crystal; space group; system; method; average volume per atom [A^3/atom]
ordered Nb₀.₅Ta₀.₅Si; Pmm2; P = 2.5 GPa; PET-MAD-S 1.6 (machine-learned potential); 15.5
Tb2Ni7Si3; P6/mmm; -; PBE; 13.9